{"compound": "NaHAt", "space_group": "#2", "method": "r2SCAN+rVV10", "hole mass (at 19° from [01−1]) [m_e]": 0.56, "hole mass (at 12° from the normal to the bc plane) [m_e]": 2.2, "hole mass (at 25° from [011]) [m_e]": 2.8}
{"compound": "PuCs₂I₅Cl", "space_group": "#107", "method": "r2SCAN+rVV10", "hole mass (in the ab plane) [m_e]": 1.6, "hole mass (along c) [m_e]": 0.96}
{"compound": "C₂H₃KS₃", "space_group": "#14", "method": "r2SCAN+rVV10", "hole mass (at 16° from a) [m_e]": 6.1, "hole mass (at 16° from the normal to the ab plane) [m_e]": 21, "hole mass (along b) [m_e]": 32}
{"compound": "C₄H₁₄MoN₂S₄", "space_group": "#2", "method": "r2SCAN+rVV10", "hole mass (at 5° from [10−1]) [m_e]": 2.8, "hole mass (at 17° from [101]) [m_e]": 8.9, "hole mass (at 5° from the normal to the ac plane) [m_e]": 28}